Computed values

MACE-MPA-0 (machine-learned potential) predicts that monoclinic GaInY₂N₄ in P2/m, No. 10 has a heat of formation of -0.74 eV/atom.
HSEsol gives Mg3Zn2O5 in R-3m a calculated lowest direct band-gap energy E_dir of 4.643 eV.
HSE06@PBE predicts that Rb2PbCdCl6 in P4/mmm (on the lattice of Cs2PbCdCl6) has a calculated lowest direct band-gap energy E_dir of 3.078 eV.
SCAN gives cubic SrCaSn₂O₆ in Fm3̄m, No. 225 a heat of formation of -2.45 eV/atom.
PBEsol predicts that rhombohedral GaScO₃ in R3m, No. 160 has a total (electronic + ionic) dielectric constant of 36.0.
r²SCAN gives tetragonal K₂Mn₆O₇ in P4₂/mnm, No. 136 a maximum local spin moment of 4.450 μB.
BLYP gives cubic Ru₂FeBi in Fm3̄m, No. 225 a mean atomic volume of 17.1 Å³/atom.
r²SCAN predicts that wurtzite AlN in P63mc (+3% uniaxial strain along [11-20]) has an average electron effective mass of 0.31 m_0.
rev-vdW-DF2 gives trigonal ordered NbSe₀.₅Te₁.₅ in P3m1, No. 156 a bulk modulus B0 of 38 GPa.
PET-MAD-S 1.6+D3(BJ) (machine-learned potential) predicts that trigonal Mo₂S₂SeTe in P3m1, No. 156 (+1% [112̄0] uniaxial strain) has a mean atomic volume of 20.2 Å³/atom.
MACE-MPA-0 (machine-learned potential) predicts that trigonal Zn₄S₃O in P3m1, No. 156 ((0001) plane strained biaxially by -1%) has a mean atomic volume of 18.0 Å³/atom.
r²SCAN predicts that NiRu in P4/mmm has a θD from elastic constants of 486.8 K.
PBEsol gives a two-dimensional structure of tungsten diselenide an electron affinity of 3.46 eV.
BLYP gives Lu2CoZrO6 in Fm-3m a calculated bandgap energy of 0.00 eV.
MACE-MPA-0 (machine-learned potential) predicts that monoclinic cadmium metastannate in C2/m, No. 12 ((010) plane strained biaxially by -1%) has a strain energy Es of 1.774 meV atom⁻¹ and a mean biaxial stress (tension positive) of -1.974 GPa.
PBEsol gives Fe3Co2Pd in P4/mmm (on the lattice of Fe3Co2Ni) a mean nearest-neighbor separation of 2.401 Å and an average Pd-site bond length (14 nearest neighbors) of 2.663 Å.